Simulation summary

crystal, case, theory, remark, result
"antimony-doped TiO₂ in the anatase (I41/amd) structure (Sb on 3.12% of Ti sites, 9.1×10²⁰ Sb atoms per cm³)", "periodic array of neutral dopants, at the undoped r2SCAN lattice, no spin-orbit coupling", LAK on r2SCAN geometries, the same calculation in HSE06 missed its lab check, EF − EV 3.153 eV; optical (conductivity) effective mass of electrons 0.941 m_0; intraband plasma frequency 1.16 eV
"tantalum-doped TiO₂ in the anatase (I41/amd) structure (Ta on 1.56% of Ti sites, 4.6×10²⁰ Ta atoms per cm³)", "periodic array of neutral dopants, at the undoped r2SCAN lattice, no spin-orbit coupling", TASK on r2SCAN geometries, the same calculation in HSE06 missed its lab check, EF − EV 3.237 eV; optical (conductivity) effective mass of electrons 0.814 m_0; intraband plasma frequency 0.880 eV
rutile GeO2 (P42/mnm) with Sb on 2.08% of the Ge sites (7.5×10²⁰ cm⁻³), "periodic array of neutral dopants, at the undoped r2SCAN lattice, no spin-orbit coupling", TASK on r2SCAN geometries, the same calculation in HSE06 missed its lab check, EF − EV 4.120 eV; doping-induced increase in optical bandgap 0.899 eV; optical (conductivity) effective mass of electrons 0.438 m_0; intraband plasma frequency 1.53 eV
ZnTe (F-43m) with Al replacing 3.12% of the Zn atoms (5.6×10²⁰ cm⁻³), "periodic array of neutral dopants, at the undoped r2SCAN+rVV10 lattice, no spin-orbit coupling", r2SCAN, the same calculation in HSE06 missed its lab check; the sampled k-points may miss some valleys, EF − EV 2.416 eV; doping-induced increase in optical bandgap 0.610 eV; optical (conductivity) effective mass of electrons 0.257 m_0; intraband plasma frequency 1.73 eV
"AlAs:Te (F-43m, [Te] = 1.4×10²¹ cm⁻³, 6.25% of the As sublattice)", "periodic array of neutral dopants, at the undoped r2SCAN lattice, no spin-orbit coupling", HSE06 on r2SCAN geometries, this method missed its lab check, EF − EV 2.536 eV; optical (conductivity) effective mass of electrons 0.414 m_0; intraband plasma frequency 2.13 eV
InGaZnO4 (R3m) with Ti on 4% of the In sites (4.9×10²⁰ cm⁻³), "crystal with Ga and Zn in separate layers, periodic array of neutral dopants, at the undoped r2SCAN lattice, no spin-orbit coupling", LAK on r2SCAN geometries, the same calculation in HSE06 missed its lab check, EF − EV 2.693 eV; doping-induced increase in optical bandgap 0.717 eV
"α-Ga₂O₃ in space group R-3c with Ce on 1.56% of its Ga sites, N(Ce) = 6.5×10²⁰ cm⁻³", "periodic array of neutral dopants, at the undoped r2SCAN lattice, no spin-orbit coupling", LAK on r2SCAN geometries, "the same calculation in HSE06 missed its lab check; dopant states pin the Fermi level, so the carrier count is an estimate", EF − EV 4.170 eV